crystal; space group; system; method; result
(101)-oriented Lu2MoO6 surface; I-42m; t_film = 15.4 Å; WC; electron affinity 3.19 eV
Ti2Rh; I4/mmm; (001) surface, 14.5 Å film; r2SCAN-L; WF 4.10 eV
Bi3InTe6; Cm; Ge substituting for Bi (site 3 of 3), 1 in 9; HSE06+D3(BJ); "calculated max. energy gap near EF 0.362 eV; calculated HOMO-LUMO gap 0.000 eV"
ordered Mg0.2Cd0.8S0.6Se0.4; R3m; -; r2SCAN+D3(BJ); V/N 25.8 A^3/atom
(001)-oriented SrMgSn surface; Pnma; t_film = 17.5 Å; PBEsol; WF 2.42 eV
CoPdP; P4/nmm; (100) surface, 5.3 Å film; r²SCAN; "mean distance to the closest neighbouring atom 2.234 Å; slab thickness d between the centres of the outermost atoms 3.674 Å; separation of the closest pair of atoms 2.146 Å"
In2Ga4Te3S3; Cm; -; r2SCAN+D3(BJ); V/N 27.1 A^3/atom
ZnGa2O4; I4_1/amd; Ag_Ga, 1 in every 8 substituted; PBEsol; ΔE_sub 5.73 eV
Mo3C2Si; P63/mmc; Re substituting for Mo (6-fold site), 1 in 24; PET-OMat-S (machine-learned potential); ΔE_sub 1.42 eV
ordered Zn2Sn0.5Ge0.5O4; C2/m; neutral Sn_Zn (6-fold site), 28 atoms/cell; r²SCAN; "average outward breathing displacement of the defect's nearest neighbours -0.052 Å; maximum host-atom displacement Δr_max 0.303 Å"
(010)-oriented Nb8Fe surface; Fmmm; t_film = 14.5 Å; HSE06; calculated bandgap 0.00 eV
(010)-oriented SrCa5Se6 surface; C2/m; t_film = 6.3 Å; r²SCAN; E_surf 0.98 J/m²